Calculated properties

Bi2HgO2Br2 (I4/mmm, tetragonal) by r2SCAN+rVV10 => total magnetic moment per atom 0.00 μB/atom
BiZrF7 (P21) by r²SCAN => total magnetic moment per atom 0.00 μB/atom